Calculated properties

LDA run on CoPt4Al7 in P2/m, pressure: 4 GPa finished: density of states within about 0.4 eV of the Fermi level = 0.447 states/eV per atom
PBEsol run on ordered CoGe0.25Si0.75 in P2_1, +3.6% axial strain along [010] at fixed cross-section finished: density of states within about 0.4 eV of the Fermi level = 0.583 states/eV per atom, energy relative to the unstrained cell = 14.28 meV/atom, uniaxial stress, positive in tension = 10.64 GPa